Crystal & System & Method & Length of the newly formed F-Zn bond in the product [angstrom] & Length of the newly formed P-O bond in the product [angstrom] \\
\hline
adsorbate-free wurtzite ZnO(10$\bar{1}$0) & ligand transfer O* + PF5 → O-PF4* + F*, which hands F to a top Zn atom (originally bonded to 3 O), 1.34 nm² cell & r²SCAN+rVV10 & 2.04 & 1.53 \\